Calculated properties

- wurtzite ZnO with Na on 4.17% of the cation sites and Al on 4.17% of the cation sites, stress-free, one quasi-random Zn44Na2Al2O48 cell, single domain: r2SCAN+rVV10 (remark: not checked against measurements) elastic constant C11 205 GPa, elastic constant C12 128 GPa, elastic constant C13 113 GPa, elastic constant C33 213 GPa, elastic constant C44 37 GPa
- wurtzite Al0.83Sc0.17N doped with 2.08% Lu on the cation sites, stress-free, one quasi-random Al39Sc8LuN48 cell, single domain: r2SCAN (remark: not checked against measurements) elastic constant C11 343 GPa, elastic constant C12 141 GPa, elastic constant C13 123 GPa, elastic constant C33 281 GPa, elastic constant C44 106 GPa
- wurtzite AlN with Sc on 8.33% of the cation sites, (0001) film at -3% biaxial strain, one quasi-random Al44Sc4N48 cell, single domain: LDA (remark: not checked against measurements) elastic constant C11 414 GPa, elastic constant C12 185 GPa, elastic constant C13 131 GPa, elastic constant C33 406 GPa, elastic constant C44 92 GPa
- wurtzite Zn0.67Mg0.33O doped with 16.7% Be on the cation sites, stress-free, one quasi-random Zn24Mg16Be8O48 cell, single domain: LDA (remark: not checked against measurements) elastic constant C11 230 GPa, elastic constant C12 127 GPa, elastic constant C13 116 GPa, elastic constant C33 220 GPa, elastic constant C44 51 GPa